DFT results

With PBEsol, we obtain for carbon replacing boron (CB) in c-boron phosphide (charge state q = 0, spin S = 1/2) (remark: from a small supercell, whose images affect the defect strongly; sensitive to a small gap between the defect's levels) a C–P stretching force constant for the 4 nearest P neighbors of 5.7 eV/Å². Calculations on CH3C(CH2)C(CH2)CH2 on Ru/Si-terminated RuSi(110) (CsCl prototype) with RPBE//rev-vdW-DF2 (remark: the same calculation in rev-vdW-DF2 missed its lab check) yield an energy of formation from CH4(g) and H2(g) of 7.44 eV. With r2SCAN with HSE06 band edges, we obtain for titanium replacing carbon (TiC) in 4H-silicon carbide (2b site, CN = 4 (Si), d_avg = 1.88 Å) (remark: a charge may not be stable; this method missed its lab check) a highest stable charge q of 3 e and a lowest stable net charge of -1 e. Calculations on O migration by the interstitial mechanism in PtAl2 [Fm-3m] with PBEsol on rescaled r2SCAN geometries (remark: not checked against measurements; a lower, broken-up form of the interstitial isn't counted) yield a migration barrier for 3D diffusion without ZPE correction of 0.15 eV and a migration energy E_m for three-dimensional diffusion including r2SCAN ZPE of 0.13 eV. With HSE06 on r2SCAN+rVV10 geometries, we obtain for HfO2 + 6.25 at.% Pb (cation basis), orthorhombic Pbca, antipolar, with 3.12% of O sites empty to balance the dopant charge (fully relaxed Hf30Pb2O62 supercell, one special quasi-random structure) (remark: not checked against measurements) a ΔE relative to the polar Pca2_1 phase of -12.6 meV per formula unit. Calculations on a Ga atom (bonded to 5 O; 2.60 Å from the defect) at interstitial H (charge +1; as a hydroxyl; nearest metals Zn at 2.4 Å, Zn at 2.4 Å, Zn at 2.5 Å, Ga at 2.6 Å and Ga at 2.7 Å) in amorphous Ga-Zn mixed oxide with a molar Ga-to-Zn ratio of 1:1 with r2SCAN (remark: such values missed their lab check; a learned potential made the glass; includes a lasting rearrangement of the glass) yield a ⁷¹Ga quadrupole coupling constant (C_Q) of -16.5 MHz and an asymmetry parameter η of the electric field gradient tensor of 0.22. With r2SCAN, we obtain for cobalt at the Σ27 (115)[1-10] symmetric tilt boundary in face-centered cubic copper (substitutional at a Cu site 1.0 Å from the GB plane, one solute per 1.00 nm²) (remark: this method missed its lab check) a segregation energy from substitutional solution in bulk copper (negative when the solute is bound) of 0.07 eV. Calculations on interstitial O2 in a-InGaZnO with In:Ga:Zn = 3:1:1 (q = 0, molecular O2 (S = 1), no metal–O bonds) with r2SCAN (remark: a learned potential made the glass) yield an interatomic distance in the O–O bond of 1.206 Å, a highest local vibrational mode frequency of the defect (harmonic, frozen host) of 1576 1/cm and an average net Bader charge on that O of -0.04 e. Calculations on osmium replacing silicon (OsSi) in beta-silicon nitride (N↑ − N↓ equivalent to 2 μB at q = -4 and 1 μB at q = -5, higher-lying local minimum at q = -5) with HISS (remark: one charge is never the lowest (negative U); the spin is unsure; an unsure charge correction; such barriers missed their lab check, and real ones can be far lower) yield a classical barrier for electron capture at charge state -4 (configuration-coordinate diagram) of 0.01 eV and a ΔE_b for e⁻ capture (Marcus), initial charge state -4 of 0.01 eV. Calculations on the gas-phase reaction HfI4 + Si(OOH)(OSiH3)3 → Hf(OOSi(OSiH3)3)I3 + HI (second reactant: a molecular model of a hydroperoxide; surface modeled: silica) with ωB97X-D3(BJ) (remark: the new group bends back onto the metal, which a surface may not allow) yield an entropy of reaction at 298 K and 1 bar of -66.7 J/(mol K) and a ZPE correction to ΔH_rxn of -11.6 kJ/mol. Calculations on CH3C(O)O(a) → CH2C(O)O(a) + H(a) on the Mo(111) facet with rev-vdW-DF2 (remark: not checked against measurements) yield a reaction energy with each species adsorbed separately of -0.36 eV. With LAK on r2SCAN geometries, we obtain for an O atom (neighbours Ga at 1.86 Å (which has 4 O), Ga at 1.92 Å (5 O), In at 2.08 Å (6 O); 2.45 Å from the defect) at interstitial H (charge -1; as H on metal; nearest metals Zn at 1.7 Å, Ga at 1.9 Å, Ga at 2.5 Å, Ga at 2.8 Å and Zn at 3.1 Å) in amorphous oxide with a metal composition of In:Ga:Zn = 1:2:1 (remark: such values missed their lab check; a learned potential made the glass; usually not the lowest form at this charge; includes a lasting rearrangement of the glass) a ¹⁷O NMR quadrupolar coupling parameter C_Q of 4.07 MHz and an asymmetry parameter η of the electric field gradient tensor of 0.70.